First-principles data

When alpha-cristobalite silica (P4_12_12) is calculated with HSEsol, the calculated band gap is 7.38 eV. Experimentally, SiO2 (phase not stated) has a band gap of 9.0 eV (300 K).

When Cs4TlNbBr12 (R-3m) is calculated with SCAN (remark: doubtful), the mean electron effective mass is 2.67 m_e.

We ran PET-OMAD-S (machine-learned potential) on Ga5BAs6 (Pmm2) and found that its formation energy is -0.20 eV/atom.

We ran DFT (PBE) on cattierite (cobalt disulfide) and found that its net magnetic moment is 0.30 μB/atom. In experiments on it, the saturation moment per atom is 0.28 μB (ground state).

When MgCdZn2O4 (Cm) is calculated with PW91, the volume is 13.4 Å³/atom.

When In2Te5 (I4/m) (+2.25% uniaxial strain along [001]) is calculated with PBEsol0, the calculated band gap is 1.79 eV.

When MnTi2ZrO6 (R3) is calculated with r2SCAN meta-GGA, the calculated band gap is 0.00 eV.

When Cd3GaN (Pm-3m) is calculated with DFT (PBE), the calculated band gap is 0.00 eV.

We ran DFT (PBE) on NiSb (nickel antimonide) (Fm-3m) and found that its density of states within about 0.2 eV of the Fermi level is 0.659 states/eV per atom, its mean Fermi velocity is 8.603 10⁵ m/s and its energy relative to the P63/mmc structure is 269.9 meV/atom.

When Mn2CoPdGe2 (P-6m2) (at the lattice parameters of Mn2CoNiGe2) is calculated with DFT (PBEsol), the mean distance to the nearest neighbour is 2.359 Å and the mean distance from the Pd site to its 11 nearest neighbours is 2.558 Å.

We ran DFT (PBEsol) on ordered Sc0.75Al0.25N (P-43m) (+1.5% strain along [110], no Poisson relaxation) and found that its lowest optical phonon at the zone centre (negative if imaginary) is 221.2 cm⁻¹.

We ran MACE-MPA-0 (machine-learned potential) on KAgO (F-43m) (remark: without LO-TO splitting) and found that its highest zone-center phonon frequency is 221 cm-1.

When TiSiO4 (titanium orthosilicate) (Cmmm) ((001)-plane biaxial strain: -1%) is calculated with HSE06 hybrid DFT, the calculated smallest direct gap is 2.609 eV.

We ran MACE-MPA-0 (machine-learned potential) on CoMnVS4 (Imma) and found that its shear modulus (Hill average) is 18.46 GPa and its Young's modulus (Hill average) is 50.99 GPa.

When ordered In0.5Ga0.5Te (I222) is calculated with DFT (PBEsol), the volume is 28.2 Å³/atom.

When NaTlSb2Te4 (C2/m) is calculated with PBE0@PBE, the calculated smallest direct gap is 1.544 eV.